Computed values

α-cristobalite SiO2(101) with 4.9 single silanols per nm², band of the bend of OH bonded to Si (mixed with the Si-O stretch of OH bonded to Si; motion of the slab's own bonds; the higher in wavenumber of 2 such; one mode per cell) at the reacting site before the step O-SiMe3* + AlMe2(OiPr) → O-AlMe(OiPr)* + SiMe4 (earlier: SiMe3(NMe2) binds at O-H and loses NMe2 as HNMe2), 1.6 nm² cell by DFT (PBEsol) (remark: such values missed their lab check in r2SCAN+rVV10) -> ν̃_harm 988 cm-1